Calculated properties

Calculations on Ti₂ZnMgO₆ (space group R3) with r2SCAN meta-GGA (remark: the crystal is unstable) yield a −ΔE_rxn with Si(s) of 2.50 eV per Si atom.
Calculations on double perovskite NbAlCa₂O₆ with r2SCAN meta-GGA yield a −ΔE_rxn with Si(s) of 1.34 eV per Si atom and a first-step mass gain due to Si uptake of 4.7 %.
Calculations on double perovskite TaGdBa₂O₆ (space group I4/m) with r2SCAN meta-GGA yield a −ΔE_rxn with Si(s) of 0.78 eV per Si atom and a first-step mass gain due to Si uptake of 7.3 %.
With r2SCAN meta-GGA, we obtain for M'-type TaErO₄ a −ΔE_rxn with Si(s) of 0.68 eV per Si atom and a first-step mass gain due to Si uptake of 12.6 %.
Calculations on fergusonite LaNbO4 (space group C2/c) with r2SCAN meta-GGA yield a −ΔE_rxn with Si(s) of 1.16 eV per Si atom and a first-step mass gain due to Si uptake of 12.3 %.
With r2SCAN meta-GGA, we obtain for Ba5Nb4O15 (space group P-3m1) a −ΔE_rxn with Si(s) of 1.42 eV per Si atom and a first-step mass gain due to Si uptake of 2.6 %.
With r2SCAN meta-GGA, we obtain for double perovskite TiZnLa₂O₆ a −ΔE_rxn with Si(s) of 3.42 eV per Si atom and a first-step mass gain due to Si uptake of 2.9 %.
With r2SCAN meta-GGA, we obtain for M'-TaLuO₄ (space group P2/c) a −ΔE_rxn with Si(s) of 0.73 eV per Si atom and a first-step mass gain due to Si uptake of 12.4 %.